Calculated properties

When a short-circuited capacitor of tetragonal P4mm PbTiO3(001) with Ir-terminated IrAl(001) electrodes (16 cation planes thick, ending in TiO2 below and PbO above, CsCl-type IrAl strained to fit the film, abrupt single-domain model, polarized toward the top interface) is calculated with r2SCAN+rVV10 (remark: not checked against measurements; the electrode is strained by up to 8.3%), the OOP polarization at E = 0 for the atomic configuration at the center of the film is 91.9 μC cm⁻², the electric displacement field (D) at the film midplane is 91.8 μC cm⁻² and the out-of-plane strain ε_zz in the middle of the film (vs. bulk at the same in-plane lattice constants) is 0.0 %.
We ran r2SCAN+rVV10 on a shorted capacitor of polar (Pca21) ZrO2 (111) between N-ended WN(0001) electrodes (6 cation planes thick, NiAs-type WN strained to fit the film, abrupt single-domain model, polarization counted from cubic fluorite) (remark: not checked against measurements; an electrode reconstructed) and found that its polarisation perpendicular to the film for its central atomic structure at E = 0, relative to Fm-3m fluorite is 16.9 μC cm⁻², its electric displacement field (D) at the film midplane is 13.9 μC cm⁻² and its out-of-plane strain ε_zz in the middle of the film (vs. bulk at the same in-plane lattice constants) is 0.3 %.
We ran r2SCAN+rVV10 on a shorted capacitor of wurtzite GaN (0001) between Co(0001) electrodes (8 cation planes thick, hcp Co strained to fit the film, abrupt single-domain model) (remark: not checked against measurements; an electrode reconstructed) and found that its out-of-plane zero-field polarization of the structure at the film center, relative to the layered hexagonal phase is 135.2 μC cm⁻², its electric displacement field (D) at the film midplane is 136.8 μC cm⁻² and its out-of-plane strain ε_zz in the middle of the film (vs. bulk at the same in-plane lattice constants) is 0.0 %.
We ran r2SCAN+rVV10 on the short-circuited Ru(0001)/Pca2_1-Hf0.5Zr0.5O2(111)/Ru(0001) heterostructure (6 cation planes thick, ordered alloy, hcp Ru strained to fit the film, abrupt single-domain model, polarization counted from cubic fluorite, with Ta in place of all the outermost cations and 1/2 O added for each outermost cation at its top interface, polarized toward the top interface) (remark: not checked against measurements; the film became distorted at an interface) and found that its polarisation perpendicular to the film for its central atomic structure at E = 0, relative to Fm-3m fluorite is 25.3 μC cm⁻², its electric displacement field (D) at the film midplane is 23.9 μC cm⁻², its out-of-plane strain ε_zz in the middle of the film (vs. bulk at the same in-plane lattice constants) is 0.3 % and its mean bulk cation–anion polar displacement along the out-of-plane direction is 0.17 Å.
We ran r2SCAN+rVV10 on a P4mm PbZr0.5Ti0.5O3(001) slab between two NbO2-terminated SrNbO3(001) electrodes held at the same potential (17 cation planes thick, ending in PbO, ordered alloy, cubic perovskite SrNbO3 strained to fit the film, abrupt single-domain model) (remark: not checked against measurements; carriers spilled into the film in r2SCAN+rVV10, so barriers and fields reflect a pinned band edge, not the interface) and found that its OOP polarization at E = 0 for the atomic configuration at the center of the film is 80.5 μC cm⁻².
We ran r2SCAN+rVV10 on the short-circuited ZrN(111)/wz-GaN(0001)/ZrN(111) heterostructure with each electrode terminated by its N plane (8 cation layers, mismatch taken up by straining the rock-salt ZrN, abrupt interfaces, no domain walls) (remark: not checked against measurements; carriers spilled into the film in r2SCAN+rVV10, so barriers and fields reflect a pinned band edge, not the interface) and found that its out-of-plane zero-field polarization of the structure at the film center, relative to the layered hexagonal phase is 136.4 μC cm⁻² and its electric displacement field (D) at the film midplane is 139.7 μC cm⁻².
We ran r2SCAN+rVV10 on a shorted capacitor of polar (Pca21) Hf0.5Zr0.5O2 (001) between SrO-ended SrVO3(001) electrodes (8 cation planes thick, ordered alloy, cubic perovskite SrVO3 strained to fit the film, abrupt single-domain model, polarization counted from cubic fluorite) (remark: not checked against measurements; the electrode is strained by up to 6.8%) and found that its polarisation perpendicular to the film for its central atomic structure at E = 0, relative to Fm-3m fluorite is 61.8 μC cm⁻² and its out-of-plane strain ε_zz in the middle of the film (vs. bulk at the same in-plane lattice constants) is -0.5 %.
We ran r2SCAN+rVV10 on a wurtzite Zn0.67Mg0.33O(0001) thin-film capacitor with its top and bottom Ir(111) electrodes shorted together (MFM stack with abrupt interfaces, single-domain FE of 8 cation layers, lower-fraction cation in ordered zigzag chains, FCC iridium strained to the FE lattice) (remark: not checked against measurements; a band edge is near the Fermi level in r2SCAN+rVV10, so carriers may spill into the film) and found that its out-of-plane zero-field polarization of the structure at the film center, relative to the layered hexagonal phase is 85.0 μC cm⁻² and its electric displacement field (D) at the film midplane is 86.8 μC cm⁻².
When the short-circuited Ir(111)/Pca2_1-HfO2(001)/Ir(111) heterostructure (8 cation layers, mismatch taken up by straining the fcc Ir, abrupt interfaces, no domain walls, P = 0 taken at cubic fluorite) is calculated with r2SCAN+rVV10 (remark: not checked against measurements; the electrode is strained by up to 6.4%), the polarisation perpendicular to the film for its central atomic structure at E = 0, relative to Fm-3m fluorite is 56.8 μC cm⁻², the electric displacement field (D) at the film midplane is 56.9 μC cm⁻² and the out-of-plane strain ε_zz in the middle of the film (vs. bulk at the same in-plane lattice constants) is -0.2 %.
We ran r2SCAN+rVV10 on the short-circuited Mo(110)/Pca2_1-Hf0.5Zr0.5O2(001)/Mo(110) heterostructure (film: 8 cation layers, ordered alloy, single domain, electrodes: BCC Mo strained to film, interfaces: abrupt, polarization reference: cubic fluorite) (remark: not checked against measurements) and found that its polarisation perpendicular to the film for its central atomic structure at E = 0, relative to Fm-3m fluorite is 53.5 μC cm⁻², its electric displacement field (D) at the film midplane is 52.9 μC cm⁻², its out-of-plane strain ε_zz in the middle of the film (vs. bulk at the same in-plane lattice constants) is 0.0 % and its mean bulk cation–anion polar displacement along the out-of-plane direction is 0.29 Å.
We ran r2SCAN+rVV10 on a short-circuited capacitor of tetragonal P4mm BaTiO3(001) with Rh-terminated RhAl(001) electrodes (16 cation planes thick, ending in TiO2 below and BaO above, CsCl-type RhAl strained to fit the film, abrupt single-domain model, polarized toward the top interface, reached by spontaneous reversal from the opposite polarity) (remark: not checked against measurements; the electrode is strained by up to 5.7%) and found that its OOP polarization at E = 0 for the atomic configuration at the center of the film is 35.4 μC cm⁻², its electric displacement field (D) at the film midplane is 35.6 μC cm⁻² and its out-of-plane strain ε_zz in the middle of the film (vs. bulk at the same in-plane lattice constants) is 0.0 %.
We ran r2SCAN+rVV10 on a shorted capacitor of wurtzite GaN (0001) between RhAl(110) electrodes (8 cation planes thick, CsCl-type RhAl strained to fit the film, abrupt single-domain model) (remark: not checked against measurements; the electrode is strained by up to 7.4%) and found that its out-of-plane zero-field polarization of the structure at the film center, relative to the layered hexagonal phase is 135.6 μC cm⁻², its electric displacement field (D) at the film midplane is 137.8 μC cm⁻² and its out-of-plane strain ε_zz in the middle of the film (vs. bulk at the same in-plane lattice constants) is 0.0 %.